r2SCAN+rVV10 predicts that a freestanding ZrO2 membrane with (-101) faces and 8 cation layers, derived from the monoclinic P21/c polymorph (with 1 × (O added as a peroxide) on each face per 35 Å² cell) (remark: the same calculation in HSE06 missed its lab check; the k-mesh can miss a band edge) has an IE from the bulk valence band edge (higher-E_vac face) of 8.19 eV and an ionization energy from the bulk VBM at the surface with the lower vacuum level of 7.06 eV.
HSE06 on r2SCAN+rVV10 geometries gives a polar o-phase (Pca21) HfO2 (110) film with 8 layers of metal ions and vacuum on both sides (polar axis c, with 1 × (O added as a peroxide) on each face per 36 Å² cell) (remark: this method missed its lab check; the k-mesh can miss a band edge) an IE from the bulk valence band edge (higher-E_vac face) of 9.39 eV and an ionization energy from the bulk VBM at the surface with the lower vacuum level of 7.44 eV.
r2SCAN+rVV10 predicts that a free-standing (110) film of 2 cation layers cut from tetragonal (P42/nmc) Hf0.5Zr0.5O2 (indexed on a 3.6 × 3.6 × 5.2 Å cell, Hf and Zr in alternate planes, in-plane lattice relaxed, with areas as cut, bare, held to its symmetry) (remark: not checked against measurements; the film left that phase as it relaxed, and what it became depends on the search; the k-mesh can miss a band edge) has a two-surface average ionization energy (IE) of 7.80 eV, a χ (mean of both faces) of 6.39 eV and a calculated electronic band gap (counting any surface states) of 1.41 eV.